Interstitial Ir in TiSi2 (Cmcm) was studied in r2SCAN, where its net Bader charge of iridium equals -3.60 e, its μ(Ir) equals 0 Bohr magnetons, its defect relaxation volume equals 26.8 Å^3, its d_min(Ir-Si) equals 2.22 Å and its d_min(Ir-Ti) equals 2.80 Å.
an extra Ir atom in amorphous La2Hf2O7 (charge -1, mean over cells' lowest sites) was studied in r2SCAN (remark: a learned potential made the glass), where its Ir Bader charge equals -0.54 e and its total spin moment M_tot equals 0.0 Bohr magnetons.